DFT results

r²SCAN predicts that TlCuPuS3 (Cmcm) has a magnetisation of 0.33 T.